| Compound | Space group | Method | Energy of formation [eV/atom] |
|---|---|---|---|
| KZr2RhIr3PdAl2SbAs | P3m1 | r²SCAN | -0.91 |